Simulation summary

Task: estimate the PBEsol result for Sr₂BiInS₅ (Cmc2₁).
Answer: computed VBM–CBM gap 1.40 eV

Q: What does rev-vdW-DF2 give for SrTiBr₆ (R-3m) (remark: without LO-TO splitting)?
A: The ω_max(Γ) is 253 cm⁻¹.